At the r²SCAN level, CaF2 (space group Pmc21) shows a formation energy of -4.06 eV/atom. Experiment gives CaF2 (Fm-3m) a formation enthalpy of -1219.6 kJ/mol.
At the MACE-MPA-0 (machine-learned potential) level, Sc6InN7 (space group R-3m) (+1.5% biaxial strain in the (0001) plane) shows a volume per atom of 12.0 Å3/atom.